Compound	Symmetry	Case	Theory	Computed band gap [eV]
tetragonal Al2Au2Th	P4/nmm, no. 129	-0.75% biaxial strain in the (110) plane	r²SCAN	0.00
orthorhombic MoNbS8W2	Pmm2, no. 25	+2% biaxial strain in the (010) plane, other dimensions held	r2SCAN+rVV10	0.00
trigonal MoSe2Te2W	P3m1, no. 156	+1% biaxial strain in the (0001) plane	MS2	0.59
cubic Bi2O7Os2	Fd-3m, no. 227	-	SCAN	0.00